Simulation summary

r2SCAN run on Ta2Ru5Rh intermetallic (Amm2) finished: density of states within about 0.4 eV of the Fermi level = 1.017 states/eV per atom, energy of mixing from TaRh3 and TaRu3 in the P63/mmc structure = -4.299 meV/atom
HSE06 run on HfRhP (hafnium rhodium phosphide) (P31m), neutral rhodium-on-phosphorus antisite defect (Rh_P) (next to 3 Hf and 6 Rh), supercell of 27 atoms finished: density of states within about 0.4 eV of the Fermi level = 0.394 states/eV per atom
HSE06 run on TaCu3 intermetallic (P4/mmm), silver-on-copper substitution (Ag_Cu) (13-fold site), sublattice concentration 1/24 finished: density of states within about 0.4 eV of the Fermi level = 0.483 states/eV per atom
MS2 run on zinc-blende GaBi (F-43m) finished: density of states within about 0.4 eV of the Fermi level = 0.118 states/eV per atom
PBEsol run on HfTaB4 (hafnium tantalum boride) (P6/mmm), neutral tantalum-on-hafnium antisite defect (Ta_Hf), supercell of 54 atoms finished: density of states within about 0.4 eV of the Fermi level = 0.238 states/eV per atom
PBEsol run on NbS (niobium sulfide) (P-6m2), selenium-on-sulfur substitution (Se_S), dopant: Se, 12.5% (remark: doubtful: the cells may differ in a second way, such as a distortion that only some of them made, so their differences needn't come from the stated change) finished: density of states within about 0.4 eV of the Fermi level = 0.577 states/eV per atom
N12 run on Y5Ru2Ga (Fmmm), In substituting for Ga, 1 in 4 finished: density of states within about 0.4 eV of the Fermi level = 0.809 states/eV per atom
optPBE-vdW run on Pt7In3 intermetallic (P-1), nickel-on-platinum substitution (Ni_Pt) (site 1 of 4), sublattice concentration 1/21 finished: density of states within about 0.4 eV of the Fermi level = 0.564 states/eV per atom
optB88-vdW run on Rb2CrF6 (rubidium chromium fluoride) (Fm-3m), neutral fluorine-site vacancy (V_F), supercell of 36 atoms finished: density of states within about 0.4 eV of the Fermi level = 0.457 states/eV per atom, spin polarisation near the Fermi level = 100 %, net spin moment of the cell = 9 μB, largest spin moment on one atom = 2.284 μB
r2SCAN run on double perovskite Ba2YMoO6 finished: density of states within about 0.4 eV of the Fermi level = 0.391 states/eV per atom
HSE06 run on La2Cr4Si3GeC2 (I4mm) finished: density of states within about 0.4 eV of the Fermi level = 0.351 states/eV per atom, spin polarisation near the Fermi level = -1.28 %, largest spin moment on one atom = 1.882 μB
r2SCAN run on Ca4Ir intermetallic (I41/amd), (001) surface, film 8.1 angstroms in thickness finished: density of states within about 0.4 eV of the Fermi level = 0.645 states/eV per atom
r²SCAN+SOC run on Ta3Mo2 intermetallic (I4/mmm) finished: density of states within about 0.4 eV of the Fermi level = 0.864 states/eV per atom
EV93 run on LaZn2Al2 intermetallic (I4/mmm), neutral aluminum-site vacancy (V_Al), supercell of 25 atoms finished: density of states within about 0.4 eV of the Fermi level = 0.389 states/eV per atom
HSE06 run on Au (Im-3m), Y substituting for Au, 1 in 32 finished: density of states within about 0.4 eV of the Fermi level = 0.221 states/eV per atom
HSE06 run on cubic ReO3, arsenic-on-oxygen substitution (As_O), sublattice concentration 1/24 finished: density of states within about 0.4 eV of the Fermi level = 0.210 states/eV per atom